DFT results

Ag2PdCl4 [Cmce] by r2SCAN, averaged at 300 K => average hole effective mass 1.189 m_e
LiZnBO3 [C2/c] by a calculation of effective masses (r2SCAN on HSE06's structure, without spin-orbit coupling) => average hole effective mass 3.26 m_e, electron DOS mass 0.52 m_e, m*e along the lightest axis 0.48 m_e, effective electron mass mn* in the direction of largest mass 0.56 m_e, energy separation to the next conduction band at the CBM 1.53 eV, hole DOS mass 5.77 m_e
Li5AsSe4Br2 [Amm2] by a calculation of effective masses (r2SCAN on HSE06's structure, without spin-orbit coupling) => average hole effective mass 1.74 m_e, electron DOS mass 1.23 m_e, m*e along the lightest axis 0.74 m_e, effective electron mass mn* in the direction of largest mass 3.37 m_e, energy separation to the next conduction band at the CBM 1.97 eV, hole DOS mass 2.67 m_e
SrGa4O7 [C2/c] by r2SCAN, averaged at 300 K => average hole effective mass 2.86 m_e
Zn3TeO6 [R3] by a calculation of effective masses (r2SCAN on HSE06's structure, without spin-orbit coupling) => average hole effective mass 3.62 m_e, electron DOS mass 0.26 m_e, m*e along the lightest axis 0.26 m_e, effective electron mass mn* in the direction of largest mass 0.27 m_e, energy separation to the next conduction band at the CBM 4.40 eV, hole DOS mass 7.39 m_e
CsSn2I4Cl [I4/mcm] by r2SCAN, averaged at 300 K => average hole effective mass 1.95 m_e
SrIn2P2 [R-3m] by r2SCAN, averaged at 300 K => average hole effective mass 0.18 m_e
SrCaTe2O6 [P-1] by r2SCAN, averaged at 300 K => average hole effective mass 4.75 m_e
double perovskite Sr2ZnTeO6 [I4/m] by r2SCAN, averaged at 300 K => average hole effective mass 2.19 m_e
NaSbS2 [Cc] by r2SCAN, averaged at 300 K => average hole effective mass 0.66 m_e
Al2GeSiS2 [P21/m] by a calculation of effective masses (r2SCAN on HSE06's structure, without spin-orbit coupling) => average hole effective mass 0.35 m_e, electron DOS mass 1.42 m_e, m*e along the lightest axis 0.52 m_e, effective electron mass mn* in the direction of largest mass 1.41 m_e, energy separation to the next conduction band at the CBM 0.00 eV, hole DOS mass 0.99 m_e
SrFeAsH [P4/nmm] by r2SCAN, averaged at 300 K => average hole effective mass 0.91 m_e
Ruddlesden-Popper Ba2SnO4 by a calculation of effective masses (r2SCAN on HSE06's structure, without spin-orbit coupling) => average hole effective mass 2.19 m_e, electron DOS mass 0.40 m_e, m*e along the lightest axis 0.40 m_e, effective electron mass mn* in the direction of largest mass 0.42 m_e, energy separation to the next conduction band at the CBM 1.29 eV, hole DOS mass 5.69 m_e
MgIn2Se4 [R-3m] by a calculation of effective masses (r2SCAN on HSE06's structure, without spin-orbit coupling) => average hole effective mass 2.52 m_e, electron DOS mass 0.17 m_e, m*e along the lightest axis 0.16 m_e, effective electron mass mn* in the direction of largest mass 0.24 m_e, energy separation to the next conduction band at the CBM 0.84 eV, hole DOS mass 8.37 m_e
RaCd2As2 [P-3m1] by r2SCAN+rVV10, averaged at 300 K => average hole effective mass 0.25 m_e
ZnIn2Se2S2 [C2] by r2SCAN, averaged at 300 K => average hole effective mass 0.51 m_e